Calculated properties

Task: estimate the DFT (r2SCAN) result for NaLiReCl$_{6}$ (#163).
Answer: 5d orbital population per Re atom (occupied states) 4.9, centre of gravity of the occupied Re 5d states with respect to the top of the valence band -3.01 eV, 3p orbital population per Cl atom (occupied states) 5.5 and centre of gravity of the occupied Cl 3p states with respect to the top of the valence band -2.79 eV

Q: What does r²SCAN+rVV10 give for RbAgPuSe2S (P21/m)?
A: The 4p orbital population per Rb atom (occupied states) is 6.0, the occupied Rb 4p band center relative to the Fermi level is -10.84 eV, the 4d orbital population per Ag atom (occupied states) is 9.8, the occupied Ag 4d band center relative to the Fermi level is -3.87 eV, the 6d orbital population per Pu atom (occupied states) is 2.4 and the 5f orbital population per Pu atom (occupied states) is 5.1.

Q: What does DFT (r2SCAN) give for SrCu$_{2}$Sb$_{2}$ (#12)?
A: The 3d orbital population per Cu atom (occupied states) is 9.8, the occupied Cu 3d band center relative to the Fermi level is -3.29 eV, the 5s orbital population per Sb atom (occupied states) is 1.7, the occupied Sb 5s band center relative to the Fermi level is -9.87 eV, the 5p orbital population per Sb atom (occupied states) is 4.1 and the occupied Sb 5p band center relative to the Fermi level is -3.35 eV.

Task: estimate the DFT (r2SCAN) result for Ga2Sn2S5 (Pna21).
Answer: 4s orbital population per Ga atom (occupied states) 1.0, centre of gravity of the occupied Ga 4s states with respect to the top of the valence band -7.98 eV, 4p orbital population per Ga atom (occupied states) 1.7, 5s orbital population per Sn atom (occupied states) 1.8, centre of gravity of the occupied Sn 5s states with respect to the top of the valence band -5.24 eV and 5p orbital population per Sn atom (occupied states) 1.7

Task: estimate the DFT (r2SCAN) result for Ca$_{2}$AgSn$_{3}$ (#8).
Answer: 4d orbital population per Ag atom (occupied states) 9.8, occupied Ag 4d band center relative to the Fermi level -5.24 eV, 5s orbital population per Sn atom (occupied states) 1.6, occupied Sn 5s band center relative to the Fermi level -7.49 eV, 5p orbital population per Sn atom (occupied states) 3.2 and occupied Sn 5p band center relative to the Fermi level -2.78 eV

Q: What does DFT (r2SCAN) give for LaPdCuSi$_{2}$ (#119)?
A: The 5d orbital population per La atom (occupied states) is 2.3, the occupied La 5d band center relative to the Fermi level is -2.65 eV, the 4f orbital population per La atom (occupied states) is 0.2, the occupied La 4f band center relative to the Fermi level is -2.15 eV, the 4d orbital population per Pd atom (occupied states) is 9.2 and the occupied Pd 4d band center relative to the Fermi level is -3.75 eV.

Q: What does DFT (r2SCAN) give for La$_{3}$Rh$_{9}$Sn$_{3}$Si$_{2}$ (#189)?
A: The 5s orbital population per Sn atom (occupied states) is 1.3, the occupied Sn 5s band center relative to the Fermi level is -8.38 eV, the 5p orbital population per Sn atom (occupied states) is 2.6, the occupied Sn 5p band center relative to the Fermi level is -3.62 eV, the 3p orbital population per Si atom (occupied states) is 2.6 and the occupied Si 3p band center relative to the Fermi level is -4.34 eV.

Q: What does DFT (r2SCAN) give for La$_{4}$Ti$_{3}$O$_{12}$ (#2)?
A: The 2p orbital population per O atom (occupied states) is 4.8 and the centre of gravity of the occupied O 2p states with respect to the top of the valence band is -2.01 eV.